{"compound": "MgZn2S3", "space_group": "I-4m2", "method": "GLLB-SC", "electron band mass [m_e]": 0.24}
{"compound": "rock-salt strontium sulfide", "space_group": "Fm-3m, no. 225", "system": "[001], [110] shear strain component = +4.5%", "method": "GLLB-SC", "remark": "doubtful", "electron band mass [m_e]": 0.44}
{"compound": "smithsonite (ZnCO3)", "space_group": "R-3c", "method": "PBE+D4", "electron band mass [m_e]": 0.69}
{"compound": "trigonal ScAlNAs", "space_group": "P3m1, no. 156", "method": "PW91", "electron band mass [m_e]": 0.90}
{"compound": "Cd3S2Se", "space_group": "I-4m2", "method": "mBJ", "electron band mass [m_e]": 0.22}
{"compound": "cubic ordered K1.25Na0.75S", "space_group": "P-43m, no. 215", "method": "r2SCAN+D4", "electron band mass [m_e]": 0.35}
{"compound": "tetragonal BaCu2Se2", "space_group": "I4/mmm, no. 139", "method": "DFT-PBEsol", "remark": "doubtful: the gap is so narrow that the bands may be inverted", "electron band mass [m_e]": 0.15}
{"compound": "rock-salt barium telluride", "method": "DFT-PBEsol", "electron band mass [m_e]": 0.35}
{"compound": "dolomite CaMgC2O6", "method": "DFT-PBE", "electron band mass [m_e]": 1.96}
{"compound": "zinc-blende CdTe", "space_group": "F-43m", "system": "+2.4% biaxial strain in the (001) plane, other dimensions held", "method": "WC", "electron band mass [m_e]": 0.04, "lab value": "unstrained CdTe (F-43m): electron mass = 0.1 m_e (298 K)"}
{"compound": "cubic CsZnCl3", "space_group": "Pm-3m, no. 221", "method": "WC", "electron band mass [m_e]": 0.20}
{"compound": "CsAu", "space_group": "Pm-3m", "system": "-3.6% uniaxial strain along [001], other dimensions held", "method": "PBEsol+D3", "remark": "doubtful", "electron band mass [m_e]": 0.21}
{"compound": "rhombohedral InAlO3", "space_group": "R3m, no. 160", "system": "-1.2% equibiaxial strain in (0001)", "method": "DFT-PBE", "electron band mass [m_e]": 0.26}
{"compound": "tetragonal RbLiO", "space_group": "P4/nmm, no. 129", "method": "DFT (LDA)", "electron band mass [m_e]": 0.45}
{"compound": "KNa2CuO2", "space_group": "I4mm", "system": "at 12 GPa", "method": "DFT (r2SCAN)", "remark": "doubtful", "electron band mass [m_e]": 0.89}
{"compound": "TlYTe2", "space_group": "R-3m", "system": "on the lattice of KYTe2", "method": "DFT-PBEsol", "electron band mass [m_e]": 0.53}
{"compound": "3C-silicon carbide", "space_group": "F-43m, no. 216", "system": "uniaxially strained by +2.4% along [110]", "method": "GFN1-xTB (tight binding)", "electron band mass [m_e]": 0.44, "lab value": "unstrained SiC (zincblende, F-43m): electron mass = 0.31 m_e"}
{"compound": "tetragonal Li2CN2 (lithium cyanamide)", "space_group": "I4/mmm, no. 139", "method": "PW91", "electron band mass [m_e]": 0.76}
{"compound": "tetragonal TiSi3C4", "space_group": "P-4m2, no. 115", "system": "+2% equibiaxial strain in (001)", "method": "DFT (LDA)", "electron band mass [m_e]": 0.39}
{"compound": "Na3As-type lithium phosphide", "system": "+1% equibiaxial strain in (11-20)", "method": "DFT-PBE", "electron band mass [m_e]": 0.30}
{"compound": "trigonal Al3PAs2", "space_group": "P3m1, no. 156", "method": "vdW-DF-C09", "electron band mass [m_e]": 0.32}
{"compound": "cubic BN (boron nitride)", "space_group": "F-43m, no. 216", "system": "uniaxially strained by +1.2% along [110]", "method": "non-SCC DFTB (tight binding)", "electron band mass [m_e]": 0.53}
{"compound": "trigonal GaBP2", "space_group": "P3m1, no. 156", "method": "DFT-PBEsol", "remark": "doubtful: the gap is so narrow that the bands may be inverted", "electron band mass [m_e]": 0.31}
{"compound": "tetragonal ordered Sn0.5Si0.5O2", "space_group": "I-4, no. 82", "system": "uniaxially strained by -2.4% along [001]", "method": "GLLB-SC", "electron band mass [m_e]": 0.67}